Relaxed structures from a DFT study of interstitial Ag at the Cd core of the Frank partial of interstitial type in CdTe (F-43m)

They can include metastable forms and reference structures, such as a clean host or a free molecule. Learned potentials proposed many of the starting structures, and made any amorphous part.

The defect in the dipole's cell (AgCd312Te312, charge +3), relaxed in r2SCAN:
625
Lattice="24.1519 -24.6526 0.0031 23.9229 24.6526 -0.1369 0 0 18.5481" pbc="T T T"
Te 30.911 -0.507 -0.053
Cd 36.946 -0.488 -0.091
Cd 33.495 0.66 -0.08
Cd 41.64 2.226 -0.08
Te 25.296 3.32 -0.051
Te 33.517 3.52 -0.078
Cd 27.994 4.264 -0.055
Cd 35.863 5.227 -0.107
Te 19.86 7.131 -0.059
Te 28.032 7.112 -0.081
Cd 22.579 8.009 -0.072
Cd 30.684 8.169 -0.095
Te 22.675 10.861 -0.089
Te 30.755 11.026 -0.11
Te 14.635 11.622 -0.05
Cd 25.364 11.797 -0.099
Cd 17.415 12.155 -0.07
Cd 33.288 12.36 -0.114
Te 17.398 14.992 -0.089
Cd 28.079 15.643 -0.121
Cd 27.91 -18.432 -0.023
Te 27.912 -15.613 -0.023
Cd 30.605 -14.769 -0.02
Te 14.694 -12.493 0.009
Te 30.621 -11.946 -0.026
Te 22.637 -11.828 -0.023
Cd 33.389 -11.372 -0.032
Cd 17.271 -11.236 -0.008
Cd 25.305 -10.844 -0.029
Te 9.509 -9.463 0.01
Te 33.363 -8.5 -0.047
Te 17.371 -8.399 -0.007
Cd 12.058 -8.143 0.03
Cd 36.157 -8.094 -0.01
Te 25.355 -8.001 -0.032
Cd 19.95 -7.157 -0.023
Cd 28.051 -7.096 -0.031
Cd 6.769 -5.1 0.02
Te 19.98 -4.299 -0.023
Te 28.146 -4.237 -0.045
Cd 30.875 -3.41 -0.013
Cd 22.651 -3.303 -0.032
Te 6.708 -2.282 0.004
Te 22.631 -0.447 -0.036
Cd 17.055 0.308 -0.027
Cd 25.341 0.47 -0.027
Te 17.01 3.319 0.023
Cd 19.733 4.248 -0.033
Te 11.846 8.549 0.027
Cd 14.686 8.746 -0.031
Te 12.227 -5.322 0.055
Te 36.157 -5.182 0.056
Cd 11.809 5.788 0.298
Cd 37.967 2.148 0.462
Te 8.041 1.561 2.014
Cd 13.662 -1.022 2.095
Te 35.057 -0.801 2.116
Te 37.384 4.393 2.116
Cd 39.891 5.765 2.123
Te 40.269 -5.847 2.237
Cd 43.025 -5.196 2.197
Te 16.015 -4.674 2.24
Te 43.155 -2.38 2.155
Cd 40.556 -1.444 2.159
Cd 8.05 -1.235 2.233
Te 40.187 1.339 2.155
Cd 5.339 2.394 2.193
Cd 45.471 2.392 2.156
Te 12.847 4.103 2.24
Cd 32.069 4.388 2.246
Te 23.955 7.082 2.249
Te 32.087 7.258 2.225
Cd 26.649 8.034 2.24
Cd 34.555 8.724 2.192
Te 26.727 10.879 2.22
Te 34.692 11.554 2.201
Cd 21.372 11.849 2.233
Cd 29.382 11.923 2.213
Te 21.418 14.688 2.215
Te 29.457 14.77 2.198
Cd 24.108 15.597 2.204
Cd 16.109 15.976 2.238
Cd 32.048 15.972 2.204
Te 24.111 18.431 2.189
Cd 26.763 19.421 2.186
Cd 24.133 23.225 2.169
Te 24.168 -23.26 2.282
Te 21.361 -19.452 2.303
Te 29.178 -19.445 2.281
Cd 23.995 -18.421 2.3
Te 16.008 -16.082 2.302
Te 31.908 -15.753 2.287
Te 23.95 -15.598 2.296
Cd 18.611 -14.901 2.305
Cd 26.611 -14.628 2.289
Te 34.681 -12.362 2.31
Te 18.661 -12.073 2.305
Te 26.634 -11.797 2.291
Cd 13.297 -11.731 2.338
Cd 21.274 -10.922 2.295
Cd 29.333 -10.924 2.29
Te 37.452 -9.102 2.305
Te 21.325 -8.077 2.292
Te 29.385 -8.079 2.283
Cd 15.955 -7.528 2.282
Cd 32.136 -7.371 2.275
Cd 23.991 -7.075 2.288
Te 8.226 -5.854 2.316
Te 32.189 -4.471 2.282
Te 24.055 -4.223 2.278
Cd 34.948 -3.805 2.297
Cd 18.571 -3.396 2.297
Cd 26.753 -3.303 2.274
Te 2.839 -2.396 2.325
Te 18.512 -0.513 2.296
Te 26.796 -0.447 2.274
Cd 21.211 0.471 2.279
Cd 29.508 0.469 2.283
Te 21.159 3.331 2.283
Te 29.427 3.326 2.258
Cd 23.886 4.232 2.272
Cd 15.635 4.575 2.265
Cd 7.677 6.089 2.282
Te 15.831 7.496 2.278
Cd 18.583 8.201 2.261
Te 18.644 11.062 2.251
Cd 13.342 12.676 2.278
Te 13.435 -8.9 2.364
Cd 10.801 -4.59 2.369
Cd 10.523 9.459 2.376
Te 10.864 -1.753 2.456
Cd 37.049 0.062 4.089
Te 38.999 -2.054 4.41
Cd 38.918 -4.861 4.53
Cd 44.411 -1.424 4.485
Te 3.957 1.447 4.494
Te 44.192 1.38 4.45
Cd 41.551 2.302 4.506
Cd 8.942 2.363 4.542
Cd 35.904 5.041 4.522
Te 41.33 5.082 4.459
Cd 11.766 5.458 4.451
Te 36.003 7.879 4.464
Cd 30.695 8.163 4.548
Cd 38.517 9.294 4.486
Te 30.76 11.02 4.531
Cd 25.367 11.806 4.537
Cd 33.305 12.337 4.533
Te 25.431 14.648 4.521
Cd 20.13 15.672 4.535
Cd 28.088 15.66 4.513
Te 20.142 18.498 4.52
Te 28.106 18.497 4.497
Cd 22.823 19.405 4.508
Te 22.869 22.238 4.485
Cd 25.458 -22.245 4.571
Te 25.271 -19.419 4.611
Cd 20.045 -18.528 4.62
Cd 27.914 -18.443 4.6
Te 19.996 -15.721 4.625
Te 27.905 -15.622 4.601
Cd 30.593 -14.77 4.585
Cd 22.631 -14.652 4.616
Te 14.709 -12.532 4.637
Te 30.621 -11.946 4.602
Te 22.635 -11.823 4.617
Cd 33.383 -11.332 4.625
Cd 17.264 -11.222 4.612
Cd 25.304 -10.844 4.611
Te 33.358 -8.477 4.604
Te 17.353 -8.382 4.598
Te 25.355 -8.002 4.606
Cd 36.135 -7.981 4.593
Cd 19.945 -7.172 4.61
Cd 28.053 -7.1 4.603
Cd 6.798 -5.063 4.61
Te 36.089 -5.075 4.596
Te 19.992 -4.313 4.595
Te 28.13 -4.242 4.595
Cd 14.696 -3.924 4.631
Cd 30.86 -3.425 4.601
Cd 22.66 -3.303 4.592
Te 6.821 -2.234 4.577
Cd 4.14 -1.369 4.62
Te 30.96 -0.522 4.584
Te 22.652 -0.448 4.584
Cd 17.101 0.401 4.62
Cd 25.366 0.466 4.589
Te 25.312 3.317 4.585
Te 16.962 3.356 4.582
Te 33.539 3.405 4.552
Cd 19.712 4.245 4.591
Cd 28.014 4.256 4.581
Te 8.956 5.169 4.606
Te 19.858 7.128 4.581
Te 28.042 7.106 4.555
Cd 22.578 8.009 4.567
Te 11.828 8.308 4.629
Cd 14.636 8.713 4.583
Te 22.68 10.861 4.55
Te 14.6 11.584 4.601
Cd 17.38 12.132 4.567
Te 17.383 14.972 4.561
Te 9.515 -9.481 4.661
Cd 12.037 -8.105 4.684
Te 14.576 -1.068 4.683
Te 12.142 -5.274 4.755
Cd 33.614 0.534 4.758
Te 11.685 1.764 4.943
Cd 11.538 -1.095 5.084
Cd 37.678 1.998 5.806
Cd 40.505 -1.396 6.695
Te 40.236 -5.817 6.842
Cd 42.997 -5.177 6.83
Te 43.105 -2.364 6.786
Te 7.643 1.402 6.807
Cd 45.454 2.367 6.78
Cd 39.965 5.804 6.803
Cd 34.604 8.643 6.807
Te 34.715 11.485 6.829
Cd 29.376 11.926 6.841
Te 29.449 14.77 6.833
Cd 24.11 15.601 6.838
Cd 32.032 15.985 6.83
Te 24.123 18.436 6.821
Cd 26.778 19.431 6.811
Cd 24.137 23.248 6.793
Te 24.186 -23.235 6.903
Te 21.347 -19.469 6.938
Te 29.183 -19.395 6.929
Cd 23.98 -18.436 6.923
Te 31.895 -15.705 6.917
Te 23.948 -15.612 6.931
Cd 18.616 -14.869 6.938
Cd 26.613 -14.651 6.926
Te 34.686 -12.399 6.923
Te 18.65 -12.046 6.939
Te 26.624 -11.818 6.927
Cd 29.324 -10.957 6.924
Cd 21.271 -10.915 6.935
Te 37.422 -9.053 6.912
Te 21.319 -8.071 6.932
Te 29.355 -8.113 6.921
Cd 15.983 -7.597 6.944
Cd 32.095 -7.389 6.924
Cd 23.988 -7.072 6.923
Te 16.1 -4.749 6.928
Te 32.126 -4.51 6.921
Te 24.039 -4.222 6.918
Cd 34.902 -3.927 6.943
Cd 18.616 -3.384 6.913
Cd 26.739 -3.307 6.914
Te 2.849 -2.382 6.92
Te 18.554 -0.508 6.913
Te 26.79 -0.451 6.908
Cd 29.512 0.442 6.905
Cd 21.24 0.472 6.899
Te 40.304 1.394 6.855
Cd 5.04 2.449 6.886
Te 21.15 3.333 6.907
Te 29.442 3.306 6.89
Cd 23.877 4.23 6.894
Cd 32.098 4.346 6.88
Te 37.391 4.554 6.903
Cd 7.695 6.154 6.911
Te 23.957 7.079 6.882
Te 32.108 7.219 6.853
Te 15.808 7.476 6.912
Cd 26.649 8.032 6.867
Cd 18.578 8.198 6.898
Cd 10.53 9.401 6.918
Te 26.724 10.877 6.854
Te 18.638 11.056 6.884
Cd 21.369 11.848 6.867
Cd 13.329 12.721 6.91
Te 21.421 14.689 6.853
Cd 16.082 16.005 6.862
Te 16.013 -16.048 6.957
Cd 13.305 -11.768 6.955
Te 13.45 -8.939 6.974
Te 8.168 -5.842 6.957
Cd 8.071 -1.406 6.961
Te 34.851 -0.931 6.976
Cd 15.894 4.522 6.974
Cd 10.698 -4.516 7.089
Te 12.966 4.713 7.106
Te 10.745 -1.746 7.604
Te 11.99 2.135 7.651
Cd 37.103 -0.08 8.502
Te 14.538 -0.912 8.818
Cd 9.191 2.529 8.807
Te 39.049 -2.056 9.038
Cd 38.889 -4.87 9.142
Cd 44.382 -1.433 9.112
Te 44.207 1.38 9.129
Cd 38.522 9.306 9.147
Cd 33.305 12.332 9.129
Te 20.142 18.527 9.145
Te 28.076 18.482 9.139
Cd 22.83 19.42 9.132
Te 22.857 22.253 9.108
Cd 25.404 -22.227 9.248
Te 25.257 -19.405 9.247
Cd 27.902 -18.432 9.247
Te 27.911 -15.614 9.25
Cd 22.634 -14.656 9.25
Te 30.625 -11.945 9.246
Cd 33.395 -11.366 9.245
Cd 25.303 -10.85 9.244
Te 33.359 -8.499 9.234
Te 25.346 -8.009 9.242
Cd 36.129 -7.97 9.233
Cd 28.043 -7.112 9.239
Te 28.108 -4.255 9.236
Cd 14.676 -3.752 9.159
Cd 30.831 -3.425 9.23
Cd 22.65 -3.306 9.24
Te 22.633 -0.45 9.229
Cd 17.056 0.303 9.242
Cd 33.562 0.392 9.236
Cd 25.346 0.464 9.219
Te 3.884 1.435 9.233
Cd 41.582 2.323 9.192
Te 25.298 3.314 9.21
Te 33.505 3.342 9.214
Cd 19.733 4.243 9.237
Cd 28 4.25 9.193
Cd 35.75 5.09 9.189
Te 41.353 5.097 9.153
Te 9.038 5.269 9.22
Te 19.86 7.126 9.214
Te 28.038 7.102 9.18
Te 35.987 7.898 9.175
Cd 22.577 8.007 9.198
Cd 30.688 8.164 9.152
Cd 14.687 8.749 9.24
Te 22.675 10.857 9.186
Te 30.759 11.019 9.153
Te 14.638 11.624 9.211
Cd 25.362 11.798 9.171
Cd 17.415 12.171 9.202
Te 25.422 14.639 9.157
Te 17.394 15.008 9.175
Cd 28.076 15.648 9.15
Cd 20.142 15.701 9.166
Cd 20.074 -18.515 9.264
Te 19.994 -15.711 9.258
Cd 30.603 -14.767 9.253
Te 14.69 -12.52 9.292
Te 22.634 -11.827 9.251
Cd 17.261 -11.245 9.269
Te 9.519 -9.487 9.271
Te 17.367 -8.405 9.269
Cd 12.063 -8.156 9.297
Cd 19.945 -7.16 9.251
Te 12.231 -5.333 9.324
Cd 6.767 -5.093 9.288
Te 36.07 -5.061 9.282
Te 19.978 -4.302 9.251
Te 6.702 -2.276 9.276
Cd 4.047 -1.382 9.267
Te 30.871 -0.531 9.269
Te 17.009 3.315 9.296
Te 11.847 8.555 9.301
Cd 11.81 5.795 9.573
Cd 37.616 2.168 9.846
Te 8.043 1.563 11.282
Te 43.055 -2.332 11.426
Cd 40.445 -1.358 11.369
Cd 13.666 -1.017 11.365
Cd 45.473 2.394 11.431
Cd 24.121 23.226 11.434
Te 29.178 -19.443 11.549
Te 37.451 -9.097 11.51
Te 40.24 -5.812 11.456
Cd 42.996 -5.155 11.456
Te 16.014 -4.677 11.515
Te 32.169 -4.475 11.54
Cd 8.054 -1.234 11.503
Cd 21.21 0.467 11.544
Te 40.134 1.432 11.539
Cd 5.341 2.397 11.451
Te 29.4 3.319 11.522
Te 12.847 4.107 11.512
Cd 23.884 4.227 11.534
Cd 32.043 4.379 11.488
Cd 15.636 4.575 11.538
Cd 39.959 5.796 11.485
Te 23.954 7.077 11.516
Te 32.073 7.249 11.478
Te 15.833 7.496 11.548
Cd 26.647 8.03 11.496
Cd 18.585 8.202 11.532
Cd 34.532 8.722 11.458
Te 26.727 10.875 11.486
Te 18.645 11.063 11.517
Te 34.689 11.549 11.465
Cd 21.374 11.852 11.505
Cd 29.38 11.924 11.47
Cd 13.343 12.68 11.53
Te 21.418 14.692 11.483
Te 29.458 14.77 11.463
Cd 24.108 15.598 11.475
Cd 16.103 16.007 11.493
Cd 32.047 15.974 11.45
Te 24.111 18.433 11.452
Cd 26.764 19.423 11.458
Te 24.168 -23.258 11.56
Te 21.364 -19.451 11.587
Cd 24 -18.42 11.574
Te 16.002 -16.061 11.614
Te 31.909 -15.75 11.56
Te 23.95 -15.598 11.572
Cd 18.616 -14.893 11.583
Cd 26.611 -14.629 11.564
Te 34.683 -12.358 11.59
Te 18.655 -12.069 11.585
Te 26.634 -11.799 11.565
Cd 13.296 -11.737 11.615
Cd 21.27 -10.924 11.57
Cd 29.333 -10.927 11.56
Te 13.435 -8.906 11.638
Te 21.317 -8.08 11.568
Te 29.382 -8.083 11.557
Cd 15.954 -7.531 11.558
Cd 32.134 -7.372 11.551
Cd 23.984 -7.082 11.562
Te 8.229 -5.852 11.577
Cd 10.804 -4.588 11.633
Te 24.038 -4.232 11.557
Cd 34.902 -3.707 11.562
Cd 18.57 -3.399 11.571
Cd 26.735 -3.316 11.557
Te 2.829 -2.394 11.597
Te 18.511 -0.515 11.567
Te 26.741 -0.46 11.55
Cd 29.437 0.46 11.562
Te 21.158 3.327 11.554
Te 37.378 4.459 11.603
Cd 7.678 6.092 11.554
Te 10.867 -1.752 11.722
Te 35.022 -0.741 11.657
Cd 10.524 9.463 11.652
Cd 38.069 2.361 13.598
Te 39.082 -2.101 13.738
Cd 44.395 -1.451 13.733
Cd 33.444 0.537 13.729
Cd 11.766 5.46 13.725
Cd 25.49 -22.238 13.828
Cd 36.154 -8.078 13.823
Te 36.132 -5.164 13.751
Cd 38.947 -4.933 13.806
Cd 30.849 -3.422 13.831
Te 6.828 -2.239 13.845
Cd 36.961 -0.29 13.783
Te 3.98 1.444 13.76
Te 44.255 1.362 13.767
Cd 41.648 2.274 13.801
Cd 8.942 2.362 13.812
Te 33.453 3.441 13.813
Cd 27.992 4.262 13.841
Te 41.362 5.058 13.803
Te 28.026 7.11 13.821
Cd 22.581 8.006 13.838
Te 35.958 7.967 13.784
Cd 30.674 8.17 13.799
Cd 38.518 9.314 13.806
Te 22.683 10.859 13.82
Te 30.751 11.027 13.792
Cd 25.371 11.801 13.807
Cd 17.381 12.132 13.83
Cd 33.281 12.369 13.773
Te 25.435 14.644 13.79
Te 17.381 14.975 13.807
Cd 20.128 15.681 13.798
Cd 28.093 15.655 13.783
Te 20.137 18.51 13.763
Te 28.111 18.493 13.764
Cd 22.827 19.397 13.773
Te 22.859 22.232 13.751
Te 25.282 -19.416 13.882
Cd 20.074 -18.518 13.911
Cd 27.924 -18.441 13.871
Te 19.994 -15.717 13.906
Te 27.908 -15.62 13.876
Cd 30.596 -14.77 13.86
Cd 22.632 -14.652 13.893
Te 14.702 -12.519 13.927
Te 30.619 -11.945 13.877
Te 22.632 -11.824 13.891
Cd 33.378 -11.336 13.905
Cd 17.264 -11.221 13.897
Cd 25.303 -10.848 13.884
Te 9.505 -9.454 13.92
Te 33.359 -8.476 13.885
Te 17.35 -8.381 13.877
Cd 12.034 -8.094 13.95
Te 25.349 -8.006 13.881
Cd 19.942 -7.175 13.888
Cd 28.046 -7.106 13.871
Cd 6.805 -5.069 13.877
Te 19.984 -4.317 13.873
Te 28.124 -4.25 13.879
Cd 14.695 -3.919 13.903
Cd 22.652 -3.309 13.873
Cd 4.148 -1.373 13.884
Te 22.628 -0.454 13.862
Te 30.836 -0.526 13.893
Cd 17.103 0.404 13.893
Cd 25.332 0.468 13.867
Te 25.295 3.317 13.857
Te 16.963 3.358 13.856
Cd 19.715 4.245 13.864
Te 8.955 5.168 13.878
Cd 35.711 5.182 13.921
Te 19.86 7.129 13.852
Te 11.829 8.309 13.903
Cd 14.638 8.712 13.853
Te 14.601 11.584 13.859
Te 12.14 -5.264 14.024
Te 14.578 -1.064 13.954
Te 11.686 1.764 14.21
Cd 11.536 -1.096 14.351
Cd 40.565 -1.401 16.024
Cd 24.153 23.24 16.048
Te 40.273 -5.862 16.109
Te 43.145 -2.38 16.075
Te 7.648 1.398 16.079
Te 40.221 1.371 16.117
Cd 45.552 2.391 16.056
Te 37.324 4.334 16.109
Cd 32.041 4.384 16.149
Cd 39.872 5.706 16.113
Te 32.068 7.26 16.121
Cd 26.649 8.034 16.145
Cd 34.51 8.761 16.081
Te 26.725 10.879 16.129
Te 34.673 11.582 16.098
Cd 21.369 11.846 16.136
Cd 29.38 11.923 16.117
Te 21.42 14.688 16.114
Te 29.45 14.768 16.107
Cd 24.113 15.592 16.108
Cd 16.097 15.954 16.133
Cd 32.031 15.988 16.105
Te 24.128 18.428 16.086
Cd 26.785 19.422 16.081
Cd 18.877 19.453 16.097
Te 24.256 -23.242 16.173
Te 21.381 -19.459 16.218
Te 29.185 -19.396 16.204
Cd 24.011 -18.424 16.201
Te 15.992 -16.128 16.246
Te 31.894 -15.708 16.192
Te 23.958 -15.602 16.206
Cd 18.585 -14.906 16.219
Cd 26.623 -14.641 16.201
Te 34.687 -12.405 16.198
Te 18.644 -12.074 16.214
Te 26.63 -11.808 16.202
Cd 13.291 -11.736 16.235
Cd 21.262 -10.929 16.211
Cd 29.331 -10.949 16.199
Te 37.435 -9.087 16.175
Te 13.442 -8.912 16.248
Te 21.316 -8.082 16.207
Te 29.361 -8.1 16.195
Cd 15.981 -7.587 16.222
Cd 32.09 -7.372 16.199
Cd 23.983 -7.078 16.199
Te 8.167 -5.839 16.231
Te 16.096 -4.741 16.204
Te 32.166 -4.461 16.184
Cd 34.958 -4.53 16.185
Te 24.038 -4.226 16.196
Cd 18.613 -3.38 16.191
Cd 26.736 -3.307 16.194
Te 2.863 -2.391 16.185
Cd 8.072 -1.411 16.233
Te 18.549 -0.505 16.191
Te 26.743 -0.452 16.194
Te 35.103 -0.351 16.156
Cd 21.234 0.476 16.183
Cd 29.439 0.475 16.209
Ag 37.371 1.419 16.246
Cd 5.047 2.448 16.16
Te 21.149 3.336 16.184
Te 29.399 3.33 16.168
Cd 23.876 4.233 16.175
Cd 15.894 4.525 16.247
Cd 7.698 6.15 16.186
Te 23.957 7.081 16.158
Te 15.809 7.479 16.186
Cd 18.579 8.198 16.17
Cd 10.529 9.395 16.194
Te 18.637 11.058 16.152
Cd 13.337 12.688 16.181
Cd 10.698 -4.512 16.362
Te 12.965 4.711 16.378
Te 10.748 -1.742 16.874
Te 11.987 2.132 16.919
Te 14.536 -0.906 18.097
Cd 9.189 2.524 18.084
Cd 38.974 -4.974 18.444
Cd 14.673 -3.746 18.436
Te 39.153 -2.156 18.352
Cd 44.444 -1.441 18.391
Te 44.274 1.365 18.358
Te 41.369 5.02 18.395
Te 35.958 8.02 18.385
Cd 38.514 9.343 18.411
Te 25.421 14.639 18.433
Cd 20.149 15.681 18.438
Te 20.158 18.506 18.418
Te 28.077 18.478 18.415
Cd 22.845 19.402 18.406
Te 22.907 22.235 18.375
Cd 25.432 -22.227 18.537
Te 25.267 -19.406 18.528
Cd 20.061 -18.525 18.529
Te 19.993 -15.721 18.529
Cd 22.631 -14.659 18.523
Cd 4.052 -1.389 18.538
Te 3.905 1.428 18.511
Te 9.037 5.264 18.496
